Relaxed structures from a DFT study of SiC (P63mc); wurtzite structure, in shear on (10-10) along [-12-10]

They can include metastable forms, forms that only their symmetry keeps from distorting, and reference structures, such as a clean host or a free molecule. Many lattices were held, and may come from another functional.

The crystal (SiC), relaxed in PBEsol with its shear strain held at 26.25% and its other strains free:
{"group": "P2_1", "cell": {"a": 2.873, "b": 4.973, "c": 2.97, "beta": 105.86}, "sites": [["C", "2a", 0.3014, 0.6226, 0.701], ["Si", "2a", 0.3295, 0.0004, 0.6731]]}
